Simulation summary

Within r2SCAN, the V-W-Cr compound V2WCr (space group Fm-3m, No. 225) is found to have a magnetic moment per atom of 0.00 Bohr magnetons per atom.
Within r2SCAN, AgAu2Sc6Ga3O15 (space group Cmc21) is found to have a magnetic moment per atom of 0.00 Bohr magnetons per atom.
Within r2SCAN, CrAg2S2F (space group P-3m1, No. 164) (remark: the magnetic order is undecided) is found to have a magnetic moment per atom of 0.00 Bohr magnetons per atom.
Within r2SCAN, Zn4PS2Br (space group I-42m) is found to have a magnetic moment per atom of 0.00 Bohr magnetons per atom.
K16ZnO2C7N14 (space group C2/m, No. 12) was studied in r2SCAN+rVV10, where its magnetic moment per atom equals 0.00 Bohr magnetons per atom.
Within r2SCAN+rVV10, the Cs-Ba-Ag-Au compound Cs2Ba4Ag2Au21 (space group C2/m, No. 12) is found to have a magnetic moment per atom of 0.00 Bohr magnetons per atom.
Ac4Bi2MgO4 (space group I4/mmm) was studied in r2SCAN, where its magnetic moment per atom equals 0.00 Bohr magnetons per atom.
Within r2SCAN+rVV10, MoTe2 (space group P21/m) is found to have a magnetic moment per atom of 0.00 Bohr magnetons per atom.
Within r2SCAN, tantalum tungsten chromium carbide (Ta5WCrC5) (space group Cm, No. 8) is found to have a magnetic moment per atom of 0.00 Bohr magnetons per atom.
the Sc-Ni-Zn compound Sc7Ni3Zn2 (space group C2/m, No. 12) was studied in r2SCAN, where its magnetic moment per atom equals 0.00 Bohr magnetons per atom.
InSnF7 (space group P21) was studied in r2SCAN+rVV10, where its magnetic moment per atom equals 0.00 Bohr magnetons per atom.
lutetium niobium oxide (Lu3NbO7) (space group Cm, No. 8) was studied in r2SCAN, where its magnetic moment per atom equals 0.00 Bohr magnetons per atom.
Within PBEsol, the Ta-W-Au compound TaWAu (space group P4/nmm, No. 129) is found to have a magnetic moment per atom of 0.00 Bohr magnetons per atom.
Within r2SCAN, VCuKRbSe4 (space group F222, No. 22) is found to have a magnetic moment per atom of 0.00 Bohr magnetons per atom.
Within r2SCAN, BiP7 (space group P213) is found to have a magnetic moment per atom of 0.00 Bohr magnetons per atom.
Within r2SCAN+rVV10, InGeAsO6 (space group P42nm, No. 102) is found to have a magnetic moment per atom of 0.00 Bohr magnetons per atom.
PaB2 (space group P6/mmm) was studied in r2SCAN, where its magnetic moment per atom equals 0.00 Bohr magnetons per atom.
In2Mn4HgTe4O24 (space group P-1, No. 2) was studied in r2SCAN+U, where its magnetic moment per atom equals 0.00 Bohr magnetons per atom.
titanium ruthenium germanide (Ti5Ru8Ge3) (space group Pm-3m, No. 221) was studied in r2SCAN, where its magnetic moment per atom equals 0.00 Bohr magnetons per atom.
the La-Cu-Sn compound La3Cu4Sn4 (space group Immm, No. 71) was studied in r2SCAN, where its magnetic moment per atom equals 0.00 Bohr magnetons per atom.
thallium cobalt oxide (Tl2Co2O7) (space group Fd-3m, No. 227) was studied in r2SCAN, where its magnetic moment per atom equals 0.00 Bohr magnetons per atom.
Within r2SCAN+rVV10, FeTe (iron telluride) (space group Cmc21, No. 36) is found to have a magnetic moment per atom of 0.00 Bohr magnetons per atom.
Within r2SCAN, CuGaSi2O6 (space group C2/c) is found to have a magnetic moment per atom of 0.00 Bohr magnetons per atom.
titanium vanadium carbide (Ti5V4C6) (space group C2/m, No. 12) was studied in r2SCAN, where its magnetic moment per atom equals 0.00 Bohr magnetons per atom.
magnesium iron oxide (Mg2FeO3) (space group P-3m1, No. 164) was studied in HSE06 (remark: the magnetic order is undecided), where its magnetic moment per atom equals 0.67 Bohr magnetons per atom.
SrScSbS (space group P4/nmm) was studied in r2SCAN, where its magnetic moment per atom equals 0.00 Bohr magnetons per atom.
Zn9O9HF (space group Cm, No. 8) was studied in HSE06+D3, where its magnetic moment per atom equals 0.00 Bohr magnetons per atom.
Fe2Mo3O12 (ferric molybdate) (space group R-3, No. 148) was studied in r2SCAN+U, where its magnetic moment per atom equals 0.00 Bohr magnetons per atom.
nickel scandium oxide (Ni7Sc2O10) (space group P-1, No. 2) was studied in r2SCAN+U, where its magnetic moment per atom equals 0.00 Bohr magnetons per atom.
Within r2SCAN, the Hf-Cu-Au compound Hf8CuAu3 (space group P4/mmm, No. 123) is found to have a magnetic moment per atom of 0.00 Bohr magnetons per atom.
KMoO2 (space group R-3m) was studied in r2SCANh, where its magnetic moment per atom equals 0.00 Bohr magnetons per atom.
LaWN3 (lanthanum tungsten nitride) (space group Pna21, No. 33) was studied in HSE06, where its magnetic moment per atom equals 0.00 Bohr magnetons per atom.